Calculated properties

clean Cu(111), reaction Hf(OiPr)4 → C12H27HfO4* + H* (by C-H scission; Hf(OiPr)4 = tetraisopropoxohafnium) at a full inhibitor layer of butanethiol (bound by BuSH → C4H9S* + ½ H2; 6.1 per nm²), less one molecule per cell,, supercell area of 1.48 nm²
functional: r2SCAN+rVV10
remark: an unconfirmed saddle
Bader charge of the reacting C atom at the transition state: -0.17 e
Bader charge of the reacting H atom at the transition state: -0.08 e